DFT results

At the MS2 level, Cd₅SSe₂Te₂ [Imm2] shows a hole mass (harmonic mean over directions) of 0.216 m_e.